monoclinic Y₈PdGa₂ [C2/m, No. 12] / DFT-r2SCAN / quadrupole coupling size (Ga) 13.6 MHz / highest NQR line (Ga) 6.82 MHz